Simulation summary

MgO [Fm-3m], B on Mg's site next to Li on Mg's site, charge 0, atom: Li with 6 O at 2.00 to 2.24 Å and 1 B at 2.43 Å, part of the defect / r2SCAN ΔSCF (remark: such values missed their lab check, which had only other elements) / Li 1s core-level shift with respect to Li_Mg in the -1 charge state: 0.64 eV / initial-state Li 1s binding-energy shift with respect to the Li_Mg defect with charge -1: 0.69 eV / final-state component of the Li 1s CLS (vs. Li_Mg with q = -1): -0.05 eV
wurtzite GaN [P63mc], Ge on Ga's site next to interstitial F, charge +1, spin 1/2, about C1 symmetry / HSE06 hybrid DFT (remark: this charge is never the stable one) / spin population summed over all F atoms: 0.07 electrons / spin population summed over all Ga atoms: -0.01 electrons / spin population summed over all Ge atoms: 0.00 electrons / spin population summed over all N atoms: 0.94 electrons
pristine NiO(100) surface, etch step *OH + *OH → *O + H2O(g) (H2O forming from OH and a neighbouring OH; once the site has reacted with 2 HBr), 1.38 nm² cell / HSE06-D3(BJ)//r2SCAN+rVV10 (remark: not checked against measurements; no Hubbard U; other bonds change too; the initial surface may have a lower form) / E_rxn to the isolated products: 1.20 eV
amorphous oxide with a metal composition of In:Ga:Zn = 2:1:2, O atom (bonded to 1 In, 1 Ga and 2 Zn; 3.32 Å from the defect) at an O vacancy holding one H (charge -1; as H on metal; the missing O was bonded to 2 In and 2 Zn; nearest metals In at 2.0 Å, Zn at 2.0 Å, In at 2.1 Å, Zn at 2.3 Å and Ga at 3.4 Å) / r2SCAN meta-GGA (remark: not checked against measurements; a learned potential made the glass; it may ionize in a larger cell; metals trap two of the electrons, and in HSE06 such forms are almost never as stable as charge +1; without the cell's charged background, about 0.2 eV higher per unit of positive charge; with the core hole its sign may differ) / initial-state contribution to the O 1s binding energy shift from the average over O atoms in the defect-free film: 0.20 eV / O 1s binding energy shift without final-state effects, relative to the same atom in the absence of the defect: 0.06 eV
ordered Hf0.5Zr0.5O2 [Pc, No. 7], hydrogen–lanthanum complex (H(i)–La(Zr)), polar orthorhombic phase, Hf and Zr in alternate (001) planes, charge +1, spin 1/2, about C1 symmetry, nucleus: O with 1 O at 2.07 Å, 2 Hf at 2.19 to 2.34 Å and 2 Zr at 2.22 to 2.26 Å, 2.07 Å from the atom with the most spin / HSE06 hybrid DFT (remark: a lower, rearranged state exists) / ¹⁷O HFC principal value Aii (lowest in magnitude): -7.69 MHz / principal component of A(¹⁷O) with the second-largest magnitude: -8.21 MHz / oxygen-17 hyperfine interaction tensor eigenvalue farthest from zero: -207 MHz / core correction A1c to the ¹⁷O Fermi-contact hyperfine coupling: 56.8 MHz
θ-Al2O3, fluorine–fluorine complex (FO–FO), in its lowest form at each charge / HSE06 hybrid DFT (remark: not checked against measurements) / relaxation volume in charge state 0: 6.1 Å^3 / rate of change of formation energy with (001) in-plane biaxial tensile strain at charge 0: -111 meV/% / strain coefficient of the formation energy for uniaxial stress along [100], tension positive, charge state q = 0: -21 meV/%
pristine gold (111) substrate, Cl atom (in ClH2Si; bonded to Si) of the adsorbed product of the step SiH2Cl2 → SiH2Cl* + Cl*, coverage 0.86 per nm² / PBEsol ΔSCF on r2SCAN+rVV10 geometries (remark: not checked against measurements; the real surface's full reconstruction is left out; the product may have lower forms) / ΔBE(Cl 2p3/2) vs. Cl bonded to Si in SiH2Cl2(g) (adsorbate-free surface work function Φ added): -2.47 eV
non-crystalline In-Zn oxide of metal composition In:Zn = 1:2, In atom (neighbours O at 2.04, 2.09, 2.09, 2.21 and 2.26 Å; nearest metal Zn at 2.94 Å; 2.78 Å from the defect) at interstitial H (charge +1; as a hydroxyl; nearest metals Zn at 2.3 Å, Zn at 2.4 Å, Zn at 2.5 Å, In at 2.6 Å and Zn at 2.7 Å) / r2SCAN meta-GGA (remark: not checked against measurements; a learned potential made the glass; includes a lasting rearrangement of the glass; without the cell's charged background, about 0.2 eV higher per unit of positive charge; with the core hole its sign may differ) / initial-state contribution to the In 1s binding energy shift from the average over In atoms in the defect-free film: 0.09 eV / In 1s binding energy shift without final-state effects, relative to the same atom in the absence of the defect: 0.15 eV
N2H4 adsorbed on the Mo(321) surface precovered with 5.4 × 10^14 I atoms/cm², 1.11 nm² cell / rev-vdW-DF2 (remark: this method missed its lab check on clean surfaces) / adsorption energy (negative values indicate binding): -1.28 eV / ΔE_ads relative to the clean surface (positive = weaker adsorption): 0.59 eV
α-cristobalite SiO2(101) with a single-silanol density of 4.9 nm⁻², band of the Si-O stretch of OH bonded to Si (mixed with the bend of OH bonded to Si; motion of the slab's own bonds; 2 modes per cell) at the reacting site after the step O-Mo(NMe2)3* → O-MoH(NMe2)2* + MeN=CH2 (earlier: Mo(NMe2)4 binds at O-H and loses NMe2 as HNMe2), 1.6 nm² cell / DFT (PBEsol) (remark: the product may have lower forms) / mean length of the bonds involved in the stretch: 1.630 Å
the reaction RuO(OH)* + H* → RuO* + H2O* on Al/Ru-terminated RuAl(110) / rev-vdW-DF2 (remark: this method puts whole depositions too far uphill) / ΔE_rxn (species adsorbed separately): 1.18 eV
a single Mn adatom at a B step (with a triangular microfacet) of Ag(111) / RPBE (remark: the same calculation in r2SCAN+rVV10 missed its lab check on metal adatoms) / ΔE_ads at the bottom of the step, from the free atom (negative for exothermic adsorption): -2.066 eV
AlN, vacancy–beryllium complex (VN–BeAl), net spin 1 μB at charge +1 and 0 μB at charge 0 / HSE06 + one-dimensional multiphonon theory (remark: such values missed their lab check badly, and real capture can be far faster) / hole capture cross section by direct multiphonon emission at 300 K for the defect in charge state 0: 3.3e-17 cm² / hole capture cross section by direct multiphonon emission at 150 K for the defect in charge state 0: 3.1e-17 cm² / hole capture cross section by direct multiphonon emission at 450 K for the defect in charge state 0: 4e-17 cm² / hole capture coefficient Cp at 300 K by direct multiphonon capture, initial charge state 0: 3.1e-10 cm³/s / Ea of the hole-capture cross-section σp(T) around 300 K (initial charge state q = 0): 0.01 eV
TiSi2 [Cmcm, No. 63], argon interstitial (Ar(i)), most stable site, Ar taken from Ar gas / PBEsol on rescaled r2SCAN geometries (remark: not checked against measurements; the lowest interstitial has a host atom off its site, which may take a high barrier to reach; the small cell strains the interstitial, raising its energy) / heat of solution without zero-point correction: 10.58 eV / ZPE-corrected solution energy (ZPE from r2SCAN): 10.63 eV
bare cubic TaN(100), distorted, surface Ta atom (bonded to 5 N, and to O of the adsorbate; 0.2 Å below the adsorbate-free surface's top heavy atom) beside intact adsorbed MoOCl4, coverage 0.65 per nm² / r2SCAN+rVV10 (remark: the thin slab distorts; the surface is metastable, as it has a lower form; partly dissociated, with a bond stretched by over 18%; at best metastable, as a reacted form is lower) / shortest Ta-N bond distance: 2.21 Å / longest Ta–N bond: 2.51 Å / bond length between surface Ta and adsorbate O: 1.85 Å
fluorine-terminated m-HfO2(001) with a bridging F density of 7.6 nm⁻², surface Hf atom (bonded to 4 O and 2 F, and to Cl of the adsorbate; 1.1 Å below the adsorbate-free surface's top heavy atom) beside reacted SiCl4 (split into Cl3Si (on Hf and O) and Cl (on Hf)), coverage 0.95 per nm² / r2SCAN ΔSCF on r2SCAN+rVV10 geometries (remark: its lab check passed, but had no case like this; one of several forms of this termination; the surface is metastable, as it has a lower form; other products may be lower; less sure for a transition metal in a compound) / Hf 4f7/2 binding energy shift relative to the substrate peak: 0.10 eV / Hf 4f7/2 initial-state shift vs. the substrate line: -0.13 eV / final-state (screening) contribution to the Hf 4f7/2 binding energy shift from the substrate line: 0.23 eV
amorphous oxide with a metal composition of In:Ga:Zn = 1:2:1, O atom (bonded to 1 In and 3 Zn; 3.23 Å from the defect) at an O vacancy holding one H (charge +1; as H on metal; the missing O was bonded to 2 In, 1 Ga and 1 Zn; nearest metals Zn at 2.0 Å, In at 2.2 Å, In at 2.3 Å, Ga at 2.5 Å and In at 3.3 Å) / HSE06 on r2SCAN geometries (remark: such values missed their lab check; a learned potential made the glass; the sign means little, as η is near 1) / NQCC C_Q for ¹⁷O: -2.42 MHz
Si(100)-(2×1), with one OH and one H on each dimer, and every OH on the same side of the row, C atom (in a molecule with no bond to the surface; bonded to N and 2 C; C-N 1.37 Å, C-C 1.40 to 1.41 Å) of intact adsorbed benzotriazole, coverage 0.85 per nm² / r2SCAN ΔSCF on r2SCAN+rVV10 geometries (remark: not checked against measurements; the surface is metastable, as it has a lower form) / core-level C 1s binding-energy shift (relative to C bonded to N and 2 C in gaseous benzotriazole, 1.38, 1.40 and 1.41 Å from its heavy neighbours): -0.44 eV / initial-state part of the C 1s shift (relative to C bonded to N and 2 C in gaseous benzotriazole, 1.38, 1.40 and 1.41 Å from its heavy neighbours): 0.75 eV / final-state (screening) part of the C 1s shift (relative to C bonded to N and 2 C in gaseous benzotriazole, 1.38, 1.40 and 1.41 Å from its heavy neighbours): -1.19 eV
SiH3N(CH3)2 adsorbed on Si-terminated PtSi(011) (axes b < a < c) precovered with 15.8 Si per nm², 1.58 nm² cell / RPBE//rev-vdW-DF2 (remark: the same calculation in rev-vdW-DF2 missed its lab check on clean surfaces; the surface itself rearranges; the search may have missed a lower arrangement of the layer) / adsorption energy (negative values indicate binding): 0.09 eV / ΔE_ads relative to the clean surface (positive = weaker adsorption): 0.40 eV
Mn substituting for Sc at the coincidence interface of Al3Sc(111) with Ti-terminated TiN(111), one solute atom per 0.87 nm², matched at 1:4 surface cells, rotated by 0°, TiN strained by -3.4% and -3.4% / r2SCAN meta-GGA (remark: not checked against measurements; an idealized interface, with no sites tried inside the TiN; the conductor would break within itself first) / surface segregation energy of a substitutional solute from bulk Al3Sc onto the Al3Sc fracture surface (< 0 when bound): -0.55 eV
adsorbate-free 4H-SiC(11-20) surface, Cl atom (bonded to Si of the surface) of reacted BCl3 (split into BCl2 (on C and Si) and Cl (on Si)), coverage 0.93 per nm² / HSE06 ΔSCF on r2SCAN+rVV10 geometries (remark: its lab check passed, but had no case like this; other products may be lower) / BE(Cl 2p3/2) relative to E_vac of the surface prior to adsorption (single-line experimental calibration): 204.15 eV
PCl(NiPr2)⁻ formation by electron attachment to gas-phase PCl2(NiPr2) with loss of a neutral chlorine atom / B2GP-PLYP-D3(BJ)//ωB97X-D3(BJ) (remark: not checked against measurements) / 0 K thermochemical limit for the reaction: 2.20 eV
free-standing (100)-cut slab of CaF₂-type CeO2 (Fm-3m) containing 6 cation planes, at -2% biaxial strain, bare / LDA on r2SCAN+rVV10 geometries (remark: not checked against measurements) / specific surface energy (mean of both faces, relative to the equally strained crystal): 1.9 J/m² / energy relative to the bulk cubic (fluorite, Fm-3m) phase without strain: 561.6 meV per cation / energy of the equally strained crystal that it was cut from relative to the bulk cubic (fluorite, Fm-3m) phase without strain: -5.9 meV per cation / absolute vacuum-level difference between the two surfaces: 0.00 eV
gas-phase protonolysis WOF4 + (CH3)2NNH2 → WO(CH3N(CH3)NH)F3 + HF / CCSD(T)//ωB97X-D3(BJ) (remark: the same calculation in ωB97M-V missed its lab check on activation energies; the saddle lies below the separated products; its basis overbinds saddles with such heavy atoms, so the barrier is probably too low) / ΔH‡(298 K) relative to separated reactants on the singlet surface: -28.4 kJ mol⁻¹